DFT results

HSE predicts that Y2TaBiO8 (I-4m2) has an effective mass of electrons of 0.77 m0. GGA-PBEsol gives Ca2MgPAs (No. 36) an effective mass of electrons of 0.34 m0. r2SCAN+D3(BJ) predicts that a 2D form of Sb3AsSe6 (No. 11) (2 ML) has an effective mass of electrons of 0.22 m0. r²SCAN gives MgGa2HfO6 (No. 146) an effective mass of electrons of 0.38 m0. GGA-PBEsol predicts that InGa5Al2P2As6 (Fmm2) has an effective mass of electrons of 0.06 m0. HISS predicts that Hf4PdPtNi2Si4 (No. 6) has an effective mass of electrons of 0.62 m0. r2SCAN+D3(BJ) predicts that BaMgAsH (P4/nmm) has an effective mass of electrons of 0.59 m0. HISS gives NiCl2 (nickel dichloride) (No. 186) (remark: doubtful) an effective mass of electrons of 1.53 m0. r²SCAN gives Li2MgSnSe2S2 (Pc) an effective mass of electrons of 0.41 m0. GGA-PBEsol gives Cd3SnSe4 (No. 121) an effective mass of electrons of 0.30 m0. GGA-PBEsol predicts that Ba2Cu2O3 (No. 12) has an effective mass of electrons of 0.87 m0. r2SCAN+rVV10 gives a 2D form of SnPS3 (No. 148) (3 ML) (remark: doubtful: two programs disagree under rev-vdW-DF2) an effective mass of electrons of 0.81 m0. OFR2 gives CsBi2F7 (No. 65) an effective mass of electrons of 0.58 m0. r²SCAN predicts that Ba2CaB2S6 (No. 12) has an effective mass of electrons of 0.82 m0. r2SCAN+D3(BJ) predicts that H4Hg2N2BrCl (No. 25) has an effective mass of electrons of 0.51 m0. MGGAC gives BeCN2 (No. 119) an effective mass of electrons of 0.74 m0. mTASK predicts that Li2InGaS4 (No. 82) has an effective mass of electrons of 0.65 m0. r²SCAN gives K3YCl6 (R-3) (remark: doubtful) an effective mass of electrons of 1.96 m0. GGA-PBEsol gives Cs4TlCl5 (No. 79) (remark: doubtful) an effective mass of electrons of 0.85 m0. HSE06+D3 predicts that a 2D form of Ga2TeSe (No. 62) (2 ML) has an effective mass of electrons of 0.18 m0. HSE predicts that SrVSbO6 (No. 8) (remark: doubtful) has an effective mass of electrons of 3.93 m0. HISS predicts that Cd3Zn2S2Te3 (Imm2) has an effective mass of electrons of 0.14 m0. mBJ predicts that WSe3O12 (No. 148) has an effective mass of electrons of 0.70 m0. GGA-PBEsol predicts that PtAs2 (platinum diarsenide) (No. 205) (remark: doubtful: the gap is so narrow that the bands may be inverted) has an effective mass of electrons of 0.12 m0. r2SCAN+D3(BJ) gives Al2Si2P3Br3 (No. 157) (remark: doubtful) an effective mass of electrons of 1.14 m0. GGA-PBEsol predicts that CsRbK2Na4Se4 (No. 107) has an effective mass of electrons of 0.24 m0. DFT-LDA predicts that K4Ag2SbBi (No. 38) has an effective mass of electrons of 0.38 m0. r²SCAN gives Sn6B3O9BrCl2 (R3) an effective mass of electrons of 0.98 m0. DFT-LDA gives BaSrSn2O4 (No. 25) (remark: doubtful) an effective mass of electrons of 0.91 m0. GGA-PBEsol gives ZnCd2HgTe4 (No. 111) an effective mass of electrons of 0.04 m0. r²SCAN predicts that Cu3NiV4O14 (No. 1) has an effective mass of electrons of 3.07 m0. r²SCAN predicts that Cu4C4N4TeSeS2 (No. 8) has an effective mass of electrons of 0.71 m0.